Simulation summary

Q: What does r2SCAN give for BFe$_{5}$Si$_{2}$ (space group I4/mcm)?
A: The volume is 10.5 Å³ per atom.

Q: What does r2SCAN give for Cu6Zn5Ga (space group Cmmm)?
A: The volume is 12.5 Å³ per atom.